Computed values

- K2NiF4-type Ba2ZrO4: HSE06@PBE theoretical band gap 5.0 eV